Computed values

compound & space group & system & theory & remark & result \\
\hline
3R-CuInO₂ & - & indium vacancy, at the allowed chemical potentials that minimize its formation energy & r2SCAN with HSE06 band edges & further charges may be stable & defect formation energy E^f for a mid-gap Fermi level 4.11 eV \\
B₂CsNbO₆ & #31 & (010) surface, outermost layer O, subsurface Cs and Nb & r²SCAN & - & shift of the outer O atoms toward the vacuum, relative to the slab midplane -0.07 Å \\